First-principles data

When rhombohedral Hf₂S₃ [No. 166] is calculated with r²SCAN+rVV10+SOC, the DOS within ~0.2 eV of E_F is 0.273 states/eV per atom.
When Cu4TeSe5 [I4/m] is calculated with GGA-PBEsol, the DOS within ~0.2 eV of E_F is 0.481 states/eV per atom, the G_Hill is 35.80 GPa, the E_VRH is 95.14 GPa, the elastic stiffness c11 is 161.9 GPa, the elastic stiffness c12 is 65.85 GPa and the elastic stiffness c13 is 54.11 GPa.
We ran PBEsol+SOC on tetragonal RhTa₄Zr [No. 123] and found that its DOS within ~0.2 eV of E_F is 1.013 states/eV per atom.
When hexagonal BiCuSr [No. 187] is calculated with r²SCAN, the DOS within ~0.2 eV of E_F is 0.218 states/eV per atom and the mean Fermi velocity ⟨v_F⟩ is 3.717 10⁵ m/s.
When tetragonal Ga₂MgTi [No. 123] is calculated with HSE06, the DOS within ~0.2 eV of E_F is 0.269 states/eV per atom and the mean Fermi velocity ⟨v_F⟩ is 7.034 10⁵ m/s.
We ran HSE12s+SOC on rhombohedral BaPdZn₂ [No. 166] (+3.6% biaxial strain parallel to (0001), zero out-of-plane strain) and found that its DOS within ~0.2 eV of E_F is 0.525 states/eV per atom, its mean Fermi velocity ⟨v_F⟩ is 5.885 10⁵ m/s, its energy relative to the unstrained structure is 25.50 meV per atom and its average in-plane stress (σ_xx + σ_yy)/2 (tensile > 0) is 4.271 GPa.
When Sc3MgAg2 [P4/mmm] is calculated with r²SCAN, the DOS within ~0.2 eV of E_F is 0.811 states/eV per atom, the direction-averaged Drude plasma frequency is 4.174 eV, the intraband plasma frequency ω_p (E ∥ ab) is 4.391 eV, the Drude ħω_p (c-axis component) is 3.702 eV, the ⟨ρλ⟩ (orientational average) is 12.51 10⁻¹⁶ Ω m² and the resistivity–mean free path product in the basal plane is 11.87 10⁻¹⁶ Ω m².
We ran vdW-DF3-opt1 on rhombohedral Ge₃Pb₄Sn [No. 160] and found that its DOS within ~0.2 eV of E_F is 0.197 states/eV per atom.
When hexagonal AsGeLa₂Pd₂ [No. 187] (at a pressure of 2 GPa) is calculated with HSEsol+SOC, the DOS within ~0.2 eV of E_F is 0.473 states/eV per atom.
When RhSn2 [Fm-3m] (on the lattice of PtSn2) is calculated with r²SCAN+rVV10, the DOS within ~0.2 eV of E_F is 0.394 states/eV per atom and the mean Fermi velocity ⟨v_F⟩ is 8.474 10⁵ m/s.
When tetragonal Cu₂In₂Pd₂TiZr [No. 115] is calculated with HSE06, the DOS within ~0.2 eV of E_F is 0.322 states/eV per atom, the G_Hill is 47.43 GPa, the E_VRH is 127.8 GPa, the elastic stiffness c11 is 228.8 GPa, the elastic stiffness c12 is 62.91 GPa and the elastic stiffness c13 is 124.6 GPa.
When α′-CoFe (ε_biax = +2.4% in the (110) plane) is calculated with GW (G0W0 from PBEsol), the DOS within ~0.2 eV of E_F is 0.396 states/eV per atom and the spin polarisation of the electronic states near the Fermi level is -21.43 %.
We ran r²SCAN+D3(BJ)-ATM on trigonal Ga₂GeRh₂ [No. 164] and found that its DOS within ~0.2 eV of E_F is 0.451 states/eV per atom.
When Ti3Co2Cu [P4/mmm] (-1.5% biaxial strain in the (001) plane) is calculated with rMS-RPBEl, the DOS within ~0.2 eV of E_F is 0.746 states/eV per atom, the spin polarisation of the electronic states near the Fermi level is 29.92 % and the largest on-site spin moment is 1.256 μ_B.
We ran HSE06 on tetragonal AsAu₃Te₄ [No. 121] (+2.25% biaxial strain parallel to (001), zero out-of-plane strain) and found that its DOS within ~0.2 eV of E_F is 0.251 states/eV per atom, its energy relative to the unstrained structure is 10.93 meV per atom and its average in-plane stress (σ_xx + σ_yy)/2 (tensile > 0) is 2.417 GPa.
We ran LDA on Ta4AlW5 [P4/mmm] (+1% biaxial strain in the (001) plane) and found that its DOS within ~0.2 eV of E_F is 0.701 states/eV per atom.
We ran rVV10 on orthorhombic PSc₂Sn [No. 63] and found that its DOS within ~0.2 eV of E_F is 0.417 states/eV per atom.
When Ba3AlO [Pm-3m] is calculated with PBEsol+D3(BJ), the DOS within ~0.2 eV of E_F is 0.909 states/eV per atom.
We ran r²SCAN on tetragonal NbSnZr [No. 139] (+3% biaxial strain parallel to (110), zero out-of-plane strain) and found that its DOS within ~0.2 eV of E_F is 0.556 states/eV per atom, its energy relative to the unstrained structure is 37.75 meV per atom and its average in-plane stress (σ_xx + σ_yy)/2 (tensile > 0) is 8.779 GPa.
We ran OFR2 on tetragonal AlMn₂Pb [No. 107] and found that its DOS within ~0.2 eV of E_F is 0.763 states/eV per atom and its mean Fermi velocity ⟨v_F⟩ is 1.811 10⁵ m/s.
When rhombohedral CaNi₂Si [No. 166] is calculated with rSCAN, the DOS within ~0.2 eV of E_F is 0.550 states/eV per atom and the mean Fermi velocity ⟨v_F⟩ is 5.539 10⁵ m/s.
When RbCu4S3 [P4/mmm] is calculated with HISS (remark: doubtful: the average over energy may be far from the value at the Fermi level itself, and can even change the other way), the DOS within ~0.2 eV of E_F is 0.356 states/eV per atom.
We ran LDA (VWN) on orthorhombic Li₃Pt [No. 47] and found that its DOS within ~0.2 eV of E_F is 0.326 states/eV per atom and its mean Fermi velocity ⟨v_F⟩ is 6.508 10⁵ m/s.
We ran N12 on tetragonal Al₄CuTi₅ [No. 123] and found that its DOS within ~0.2 eV of E_F is 0.865 states/eV per atom.
When γ''-NbNi₃ [No. 139] is calculated with HISS, the DOS within ~0.2 eV of E_F is 0.256 states/eV per atom and the mean Fermi velocity ⟨v_F⟩ is 6.415 10⁵ m/s.
We ran HSE06 on Au2PdSn [I-4m2] and found that its DOS within ~0.2 eV of E_F is 0.318 states/eV per atom and its mean Fermi velocity ⟨v_F⟩ is 10.18 10⁵ m/s.
We ran LDA on trigonal OsTa₂ [No. 164] and found that its DOS within ~0.2 eV of E_F is 0.389 states/eV per atom.
When BaPdInGa [R3m] is calculated with GGA-PBEsol, the DOS within ~0.2 eV of E_F is 0.728 states/eV per atom, the mean Fermi velocity ⟨v_F⟩ is 4.171 10⁵ m/s, the G_Hill is 21.32 GPa, the E_VRH is 56.36 GPa, the elastic stiffness c11 is 94.67 GPa and the elastic stiffness c12 is 48.91 GPa.
We ran GGA-PBEsol on orthorhombic Al₃Pt [No. 59] and found that its DOS within ~0.2 eV of E_F is 0.415 states/eV per atom.
When Nb4W2Mo3 [P-3m1] is calculated with r²SCAN, the DOS within ~0.2 eV of E_F is 0.509 states/eV per atom.
We ran vdW-DF3-opt1 on tetragonal HfSbY [No. 129] and found that its DOS within ~0.2 eV of E_F is 0.815 states/eV per atom.
We ran HSEsol on TaAu2Al [P63/mmc] (on the lattice of ZrAu2Al) and found that its DOS within ~0.2 eV of E_F is 0.302 states/eV per atom.